HISS gives MoRu4Al3 in I4/mmm an electronic DOS in a window of about ±0.4 eV centered on the Fermi energy of 0.238 states/eV per atom. HSE06 predicts that the FePtO₂ (11-20) surface in R-3m, #166 (5.6 Å thick film) (remark: doubtful: it includes the strain energy of another functional's geometry) has a surface energy of 1.18 J/m^2. PBEsol gives the β-zirconium monosilicide (100) surface (11.2 Å thick film) a surface energy of 2.56 J/m^2. r2SCAN predicts that silver-site cadmium (Cd_{Ag}) (4-fold site) in Ag₆GeSO₈ in I4₁/amd, #141 (sublattice concentration 1/12) has a lattice parameter a of 6.963 angstrom, a lattice parameter c of 18.49 angstrom, an average distance from the impurity site to the 4 nearest atoms of 2.378 angstrom and a relative change in volume per atom of 0.526 %. LDA predicts that an atomically thin sheet of vanadium diselenide (VSe₂) in Cmce, #64 (layer count 1) has an ionization potential (IP) of 5.71 eV. PBEsol gives Ba₂Ca₂SbBiS in I4mm, #107 a CBM effective mass of 0.16 mₑ. PBEsol predicts that the AlW₂NbN₄ (11-20) surface in P3m1, #156 (4.5 Å thick film) (remark: doubtful: the gap is so narrow that the bands may be crossed or inverted) has a calculated bandgap energy of 0.12 eV. rev-vdW-DF2 predicts that a sheet of 2H-SnS2 in P-3m1 (5 layers) has a calculated minimum direct energy gap of 1.560 eV. When bulk SnS2 (CdI2 type (C6), P-3m1) is measured, the smallest direct gap is 2.88 eV (direct transition, optical absorption). optB88-vdW predicts that GaAlPd₂Mg₆ in Pmm2, #25 (remark: doubtful: it includes the strain energy of another functional's geometry) has a ΔE_mix vs. Pmmn Mg₃PdGa and Pmmn Mg₃PdAl of 1.152 meV/atom. r2SCAN gives CaY2Au2AgIn3 in Imm2 an incompressibility of 77 GPa. SevenNet-0 (machine-learned potential) predicts that AlHf₂N in R-3m, #166 has a cell volume per atom of 15.9 Å^3/atom. r2SCAN gives Mo substituting for Nb in NbVO5 in C2/m (1 in 6) (remark: doubtful: it includes the strain energy of another functional's geometry) a substitution energy of 2.76 eV. EV93 gives Co₃IrNb₂ in R-3m, #166 a calculated bandgap energy of 0.00 eV. HSE06 predicts that the O3-MoLiO₂ (10-10) surface (8.0 Å thick film) (remark: doubtful: the cells may differ in a second way, such as a distortion that only some of them made, so their differences needn't come from the stated change) has an electronic DOS in a window of about ±0.2 eV centered on the Fermi energy of 0.124 states/eV per atom. PBEsol predicts that a neutral Ga-on-In antisite (site 1 of 2) in ScIn2GaO6 in Cm (30-atom cell, from the pure elements) has a defect formation enthalpy ΔH_f of -0.86 eV. PET-OMat-S+D3(BJ) (machine-learned potential) gives ordered P₂Se₀.₅S₂.₅ in P1, #1 a cell volume per atom of 22.1 Å^3/atom.